Computed values

Compound	Symmetry	Method	Volume [Å³/atom]
triclinic Al4TeSeS2Br4	P1, triclinic	MACE-MPA-0+D3(BJ) (machine-learned potential)	29.0